Calculated properties

B2 TiCu (space group Pm-3m, cubic) by vdW-DF-cx → net magnetic moment μ 0.45 Bohr magnetons per atom
4H-SiC (space group P63mc), -2.4% biaxial strain in the (0001) plane, other dimensions held by revPBE → strain energy 24.71 meV atom⁻¹, average in-plane stress (tensile positive) -15.43 GPa
trigonal Ge2Ga2Te5 (space group P-3m1, trigonal) by MACE-MPA-0 (machine-learned potential) (remark: doubtful: it includes the strain energy of another functional's geometry) → formation energy from the elements -0.17 eV per atom
rhombohedral SnSi5C6 (space group R3, rhombohedral) by MACE-MPA-0 (machine-learned potential) (remark: without LO-TO splitting) → highest-frequency Γ mode without LO–TO splitting 801 cm⁻¹
Zn2GeSiN4 (space group Pc), +1.5% biaxial strain in the (010) plane by revPBE+D3(BJ) (remark: doubtful) → hole conductivity effective mass (directional harmonic mean) 1.103 m₀
rhombohedral Ga4NPAs2 (space group R3m, rhombohedral) by GGA-PBEsol → density of electronic states g(E) within roughly 0.2 eV on either side of the Fermi level 0.069 states/eV per atom
triclinic In2GaAlN4 (space group P1, triclinic), P1 chemical order, 56% hetero-pairs by PET-OMat-S+D3(BJ) (machine-learned potential) → relative energy vs. Cm ordering 0.359 meV atom⁻¹
galena (lead(II) sulfide) (space group Fm-3m, cubic), uniaxially strained by -1.2% along [001] by GW (G0W0 from PBE) → calculated electronic band gap 0.54 eV; vs experimental value: unstrained PbS (Fm-3m): band gap = 0.4 eV (298 K)